DFT results

Within HSE, iridium substituting for aluminum in w-AlN (charge +2) (remark: from a small supercell, whose images affect the defect strongly) is found to have a distance from Ir to N (the 3 nearest N) of 1.92 Å, a stretching force constant between Ir and N (the 3 nearest N) of 16.5 eV/Å², a distance from Ir to N (the 4th nearest N) of 2.01 Å and a stretching force constant between Ir and N (the 4th nearest N) of 10.1 eV/Å².